Computed values

Ba3Si2GeO9 (R-3m) by AM05 (remark: doubtful: it includes the strain energy of another functional's geometry) → mixing energy relative to BaSiO3 and BaGeO3 in the R-3m structure 34.14 meV/atom